DFT results

rev-vdW-DF2 gives the band of the symmetric O-H stretch of hydrogen-bonded OH2 bonded to La (one mode per cell) at the reacting site before the step La-O-H* + HfCl4 → La-O-HfCl3* + HCl (earlier: LaCp3 binds at O-H and loses Cp as CpH, then H2O replaces the grafted group's Cp with OH, releasing CpH (twice)) on SiO$_2$(101) (α-cristobalite, 4.9 single silanols/nm²) (1.6 nm² cell) (remark: such values missed their lab check in r2SCAN+rVV10; other bonds also changed, which the equation doesn't show) a harmonic wavenumber of 3468 1/cm.
r2SCAN+rVV10 gives the band of the scissor of NH2 bonded to Si (4 modes per cell) at the reacting site after the step N-H* + HfCl4 → N-HfCl3* + HCl on β-Si$_3$N$_4$(10$\bar{1}$0) (NH$_2$: 4.5 nm⁻², NH: 4.5 nm⁻²) (1.3 nm² cell) (remark: such values missed their lab check in r2SCAN+rVV10; the product may have lower forms) an intensity-weighted mean harmonic frequency of 1577 1/cm and a harmonic wavenumber with deuterium substituted for hydrogen of 1174 1/cm.